Computed values

compound & symmetry & functional & result & observed \\
\hline
Ag$_{2}$GdLi & P4/mmm & DFT (PBEsol) & mass per unit volume 7.639 g/cc; nearest-neighbor distance averaged over all atoms 2.995 Å; average distance between Gd and its 8 nearest neighbours 2.995 Å; average distance between Li and its 8 nearest neighbours 2.995 Å & - \\
ordered ScAs$_{0.5}$P$_{0.5}$ & P4/mmm & r2SCAN meta-GGA & mass per unit volume 4.119 g/cc; nearest-neighbor distance averaged over all atoms 2.702 Å; average distance between As and its 6 nearest neighbours 2.702 Å; average distance between P and its 6 nearest neighbours 2.702 Å & - \\
Ta$_4$CP$_3$ & Pm$\bar{3}$m & DFT-LDA & mass per unit volume 12.00 g/cc; nearest-neighbor distance averaged over all atoms 2.429 Å; cell parameter a 4.859 Å; average distance between C and its 6 nearest neighbours 2.429 Å; average distance between P and its 6 nearest neighbours 2.429 Å & - \\
HfSnSe4 & P2/m & PBE+D3(BJ) & mass per unit volume 6.739 g/cc; nearest-neighbor distance averaged over all atoms 2.689 Å; average distance between Sn and its 6 nearest neighbours 2.736 Å; average distance between Hf and its 6 nearest neighbours 2.683 Å & - \\
HfSn$_3$S$_8$ (hafnium tin sulfide) & P$\bar{3}$m1 & r2SCAN+D3(BJ) & mass per unit volume 4.763 g/cc; nearest-neighbor distance averaged over all atoms 2.562 Å; cell parameter a 7.317 Å; cell length c 5.948 Å; average distance between Hf and its 6 nearest neighbours 2.563 Å; average distance between Sn and its 6 nearest neighbours 2.569 Å & - \\
ordered W$_{0.75}$Mo$_{0.25}$STe$_{0.75}$Se$_{0.25}$ & Pm & r2SCAN+D3(BJ) & mass per unit volume 8.106 g/cc; nearest-neighbor distance averaged over all atoms 2.494 Å; cell parameter a 5.722 Å; b-axis lattice constant 3.315 Å; cell length c 13.37 Å; lattice parameter β (conventional cell) 91.48 deg & - \\
intermetallic SrSn$_2$Pb & P4/mmm & DFT (PBE) & mass per unit volume 7.326 g/cc; nearest-neighbor distance averaged over all atoms 3.493 Å; cell parameter a 4.944 Å; cell length c 4.935 Å; average distance between Pb and its 12 nearest neighbours 3.494 Å; average distance between Sn and its 12 nearest neighbours 3.494 Å & - \\
ordered Hf$_{0.5}$Ti$_{0.5}$O$_2$ & I4$_1$md & DFT (PBEsol) & mass per unit volume 7.082 g/cc; nearest-neighbor distance averaged over all atoms 1.965 Å; cell parameter a 6.658 Å; cell length c 6.144 Å; average distance between Ti and its 6 nearest neighbours 1.974 Å; average distance between Hf and its 6 nearest neighbours 2.063 Å & Hf0.5Ti0.5O2 (Pbcn): density = 7.21 g/cm³ \\
Bi$_4$SbAs$_3$Se$_6$Te$_6$ & Pm & PBE+D3(BJ) & mass per unit volume 7.163 g/cc; nearest-neighbor distance averaged over all atoms 2.890 Å; cell parameter a 7.142 Å; b-axis lattice constant 4.122 Å; cell length c 19.22 Å; lattice parameter β (conventional cell) 97.14 deg & - \\
Hf4ZrTi2IrSi8 & Pm & r2SCAN meta-GGA & mass per unit volume 8.538 g/cc; nearest-neighbor distance averaged over all atoms 2.530 Å; cell parameter a 6.635 Å; b-axis lattice constant 3.778 Å; cell length c 10.23 Å; lattice parameter β (conventional cell) 90.58 deg & - \\
intermetallic CuPtAl$_6$ & P4/mmm & DFT (PBE) & mass per unit volume 5.751 g/cc; nearest-neighbor distance averaged over all atoms 2.754 Å; average distance between Cu and its 12 nearest neighbours 2.763 Å; average distance between Pt and its 12 nearest neighbours 2.796 Å & - \\
La10Sn6ICl & P-31m & r2SCAN meta-GGA & mass per unit volume 6.497 g/cc; nearest-neighbor distance averaged over all atoms 3.275 Å; cell parameter a 9.723 Å; cell length c 7.067 Å; average distance between I and its 8 nearest neighbours 3.291 Å; average distance between Cl and its 8 nearest neighbours 3.215 Å & - \\
ordered Ba$_3$Si$_{0.5}$Ge$_{0.5}$O$_5$ & I$\bar{4}$2m & DFT (PBEsol) & mass per unit volume 5.928 g/cc; nearest-neighbor distance averaged over all atoms 2.143 Å; cell parameter a 7.289 Å; cell length c 11.44 Å; average distance between Si and its 4 nearest neighbours 1.656 Å; average distance between Ge and its 4 nearest neighbours 1.764 Å & - \\
Sr$_2$HfZrS$_5$O & Cm & DFT-LDA & mass per unit volume 4.989 g/cc; nearest-neighbor distance averaged over all atoms 2.410 Å; cell parameter a 8.716 Å; b-axis lattice constant 9.930 Å; cell length c 6.465 Å; lattice parameter β (conventional cell) 132.4 deg & - \\
AlBPN & Pmc2$_1$ & DFT (PBEsol) & mass per unit volume 2.976 g/cc; nearest-neighbor distance averaged over all atoms 1.775 Å; cell parameter a 3.227 Å; b-axis lattice constant 5.726 Å; cell length c 4.999 Å; average distance between N and its 2 nearest neighbours 1.605 Å & - \\
Mg$_2$CdCuZn$_4$O$_8$ & Pm & DFT-LDA & mass per unit volume 5.380 g/cc; nearest-neighbor distance averaged over all atoms 1.953 Å; cell parameter a 5.217 Å; b-axis lattice constant 3.244 Å; cell length c 11.20 Å; lattice parameter β (conventional cell) 90.76 deg & - \\
Bi4ZnCdS8 & I-4 & DFT (PBE) & mass per unit volume 5.612 g/cc; nearest-neighbor distance averaged over all atoms 2.552 Å; cell parameter a 9.505 Å; cell length c 8.320 Å; average distance between Cd and its 4 nearest neighbours 2.581 Å; average distance between Zn and its 4 nearest neighbours 2.402 Å & - \\
In$_5$GaP$_3$As$_3$ & Cm & DFT (PBEsol) & mass per unit volume 5.153 g/cc; nearest-neighbor distance averaged over all atoms 2.517 Å; cell parameter a 15.52 Å; b-axis lattice constant 4.173 Å; cell length c 9.942 Å; lattice parameter β (conventional cell) 105.7 deg & - \\
ordered Mg$_{0.5}$Zn$_{0.5}$HfO$_3$ & R3 & DFT (PBE) & mass per unit volume 7.691 g/cc; nearest-neighbor distance averaged over all atoms 2.035 Å; cell parameter a 5.310 Å; cell length c 14.39 Å; average distance between Zn and its 3 nearest neighbours 2.025 Å; average distance between Mg and its 3 nearest neighbours 2.048 Å & - \\
ordered Na$_{0.5}$Li$_{0.5}$Ta$_{0.5}$Nb$_{0.5}$O$_3$ & Cm & DFT (PBE) & mass per unit volume 4.199 g/cc; nearest-neighbor distance averaged over all atoms 1.931 Å; average distance between Li and its 4 nearest neighbours 2.079 Å; average distance between Na and its 4 nearest neighbours 2.300 Å & - \\
Sc$_3$AlO$_6$ (scandium aluminum oxide) & R3 & DFT (PBE) & mass per unit volume 3.881 g/cc; nearest-neighbor distance averaged over all atoms 1.991 Å; cell parameter a 5.231 Å; cell length c 13.96 Å; average distance between Sc and its 6 nearest neighbours 2.137 Å & - \\
intermetallic HfTi$_2$Ni$_3$Sn$_3$ & Imm2 & DFT (PBE) & mass per unit volume 8.229 g/cc; nearest-neighbor distance averaged over all atoms 2.570 Å; cell parameter a 4.249 Å; b-axis lattice constant 12.74 Å; cell length c 6.014 Å; average distance between Ti and its 4 nearest neighbours 2.591 Å & - \\
Cd2Mg3Hg5S8TeSe & Pm & DFT (PBEsol) & mass per unit volume 5.703 g/cc; nearest-neighbor distance averaged over all atoms 2.511 Å; cell parameter a 7.193 Å; b-axis lattice constant 4.176 Å; cell length c 17.28 Å; lattice parameter β (conventional cell) 98.25 deg & - \\
ordered TiPtSi$_{0.25}$Ge$_{0.75}$ & P$\bar{4}$3m & DFT (PBEsol) & mass per unit volume 9.847 g/cc; nearest-neighbor distance averaged over all atoms 2.542 Å; cell parameter a 5.900 Å; average distance between Ge and its 4 nearest neighbours 2.568 Å; average distance between Si and its 4 nearest neighbours 2.516 Å & - \\
Li$_2$SrPbN$_2$ (lithium strontium lead nitride) & Fmmm & DFT (PBE) & mass per unit volume 5.229 g/cc; nearest-neighbor distance averaged over all atoms 2.170 Å; cell parameter a 7.766 Å; b-axis lattice constant 7.792 Å; cell length c 14.14 Å; average distance between Sr and its 4 nearest neighbours 2.590 Å & - \\
CsRb$_2$Sn$_3$I$_9$ (cesium rubidium tin iodide) & P$\bar{3}$m1 & DFT (PBE) & mass per unit volume 4.057 g/cc; nearest-neighbor distance averaged over all atoms 3.384 Å; cell parameter a 8.861 Å; cell length c 10.85 Å; average distance between Cs and its 12 nearest neighbours 4.441 Å; average distance between Rb and its 12 nearest neighbours 4.424 Å & - \\
ordered InSb$_{0.25}$As$_{0.75}$ & P$\bar{4}$3m & DFT (PBEsol) & mass per unit volume 5.608 g/cc; nearest-neighbor distance averaged over all atoms 2.672 Å; cell parameter a 6.202 Å; average distance between As and its 4 nearest neighbours 2.658 Å; average distance between Sb and its 4 nearest neighbours 2.773 Å & - \\
CsK$_3$Ag$_2$SbBi & Pm & DFT (PBE) & mass per unit volume 4.311 g/cc; nearest-neighbor distance averaged over all atoms 3.229 Å; cell parameter a 6.702 Å; b-axis lattice constant 6.562 Å; cell length c 7.227 Å; lattice parameter β (conventional cell) 105.1 deg & - \\
ordered Ge$_2$Sn$_{0.5}$Si$_{0.5}$N$_4$ & R3m & DFT (PBEsol) & mass per unit volume 6.383 g/cc; nearest-neighbor distance averaged over all atoms 1.901 Å; cell parameter a 5.852 Å; cell length c 14.46 Å; average distance between Si and its 4 nearest neighbours 1.826 Å; average distance between Sn and its 4 nearest neighbours 2.101 Å & - \\
In16Se5S7 & Pm & DFT-LDA & mass per unit volume 5.882 g/cc; nearest-neighbor distance averaged over all atoms 2.620 Å; cell parameter a 12.00 Å; b-axis lattice constant 3.966 Å; cell length c 14.57 Å; lattice parameter β (conventional cell) 90.08 deg & - \\
ordered Cd$_{0.5}$Zn$_{0.5}$Sn$_{0.75}$Ge$_{0.25}$O$_3$ & R3 & DFT (PBEsol) & mass per unit volume 6.867 g/cc; nearest-neighbor distance averaged over all atoms 2.016 Å; cell parameter a 5.333 Å; cell length c 28.75 Å; average distance between Sn and its 6 nearest neighbours 2.083 Å; average distance between Ge and its 6 nearest neighbours 1.950 Å & - \\
ordered PdGe$_{0.5}$Si$_{0.5}$ & Pmc2$_1$ & DFT (PBEsol) & mass per unit volume 8.571 g/cc; nearest-neighbor distance averaged over all atoms 2.456 Å; cell parameter a 3.478 Å; b-axis lattice constant 6.164 Å; cell length c 5.668 Å; average distance between Pd and its 10 nearest neighbours 2.688 Å & - \\